[BLYP] (110) Al4PtCoRu2 surface (P4/mmm, no. 123), 10.5 Å thick layer: density of states within about 0.2 eV of the Fermi level = 0.550 states/eV per atom
[DFT (PBE)] Mg4ZnO5 (Immm): formation energy = -2.4 eV/atom